{"compound": "3C-SiC", "space_group": "F-43m", "system": "interstitial Mn, charge +1, no free-carrier scattering, 1e20 defects/cm³", "method": "PBEsol (partly with r2SCAN force constants) + T-matrix and Boltzmann transport", "remark": "the same calculation in r2SCAN missed its lab check on dopants that give free carriers; the defect's scattering is probably a little low", "average phonon-defect scattering rate at 2 THz due to force-constant changes only [ns⁻¹]": 0.047, "average phonon-defect scattering rate at 3 THz due to force-constant changes only [ns⁻¹]": 0.28, "average phonon-defect scattering rate at 4 THz due to force-constant changes only [ns⁻¹]": 1.1, "average phonon-defect scattering rate at 6 THz due to force-constant changes only [ns⁻¹]": 9.7, "average phonon-defect scattering rate at 8 THz due to force-constant changes only [ns⁻¹]": 96, "average phonon-defect scattering rate at 12 THz due to force-constant changes only [ns⁻¹]": 120}
{"compound": "AlSb", "space_group": "F-43m", "system": "H on Sb's site, neutral, H relaxed off the site, like an interstitial beside a vacancy, 1e20 defects/cm³", "method": "PBEsol (partly with r2SCAN force constants) + T-matrix and Boltzmann transport", "remark": "the same calculation in r2SCAN missed its lab check; rough, as an atom is too loosely held to be harmonic", "average phonon-defect scattering rate at 0.5 THz due to force-constant changes only [ns⁻¹]": 210, "average phonon-defect scattering rate at 1 THz due to force-constant changes only [ns⁻¹]": 16, "average phonon-defect scattering rate at 1.5 THz due to force-constant changes only [ns⁻¹]": 81, "average phonon-defect scattering rate at 2 THz due to force-constant changes only [ns⁻¹]": 98, "average phonon-defect scattering rate at 3 THz due to force-constant changes only [ns⁻¹]": 140}
{"compound": "beta-Ga2O3", "space_group": "C2/m", "system": "interstitial Ni, charge +2, 2 unpaired electrons, no free-carrier scattering, 1e20 defects/cm³", "method": "r2SCAN + T-matrix and Boltzmann transport", "remark": "this method missed its lab check on dopants that give free carriers; the defect's scattering is probably a little low; leaves out scattering by the defect's spin or reorientation", "average phonon-defect scattering rate at 1.5 THz due to force-constant changes only [ns⁻¹]": 3.9, "average phonon-defect scattering rate at 2 THz due to force-constant changes only [ns⁻¹]": 16, "average phonon-defect scattering rate at 3 THz due to force-constant changes only [ns⁻¹]": 130, "average phonon-defect scattering rate at 4 THz due to force-constant changes only [ns⁻¹]": 140, "average phonon-defect scattering rate at 6 THz due to force-constant changes only [ns⁻¹]": 150}
{"compound": "indium gallium zinc oxide", "space_group": "R3m, No. 160", "system": "Sn dopant on an In site (Sn_In), ordered model, q = +1, n_def = 1×10²⁰ cm⁻³, without phonon-carrier scattering", "method": "PBEsol (partly with r2SCAN force constants) + T-matrix and Boltzmann transport", "remark": "the same calculation in r2SCAN missed its lab check on dopants that give free carriers; the defect's scattering is probably a little low; the real, disordered material conducts heat much less well", "average phonon-defect scattering rate at 1 THz due to force-constant changes only [ns⁻¹]": 0.051, "average phonon-defect scattering rate at 1.5 THz due to force-constant changes only [ns⁻¹]": 0.22, "average phonon-defect scattering rate at 4 THz due to force-constant changes only [ns⁻¹]": 17}
{"compound": "bixbyite In2O3", "space_group": "Ia-3", "system": "Cd on In's site, C2-symmetric In site, charge -1, no free-carrier scattering, 1e20 defects/cm³", "method": "HSE06 (partly with r2SCAN force constants) + T-matrix and Boltzmann transport", "remark": "the same calculation in r2SCAN missed its lab check on dopants that give free carriers; the defect's scattering is probably a little low", "average phonon-defect scattering rate at 0.5 THz due to force-constant changes only [ns⁻¹]": 0.0040, "average phonon-defect scattering rate at 1 THz due to force-constant changes only [ns⁻¹]": 0.066, "average phonon-defect scattering rate at 1.5 THz due to force-constant changes only [ns⁻¹]": 0.41, "average phonon-defect scattering rate at 2 THz due to force-constant changes only [ns⁻¹]": 2.1, "average phonon-defect scattering rate at 3 THz due to force-constant changes only [ns⁻¹]": 23, "average phonon-defect scattering rate at 4 THz due to force-constant changes only [ns⁻¹]": 25}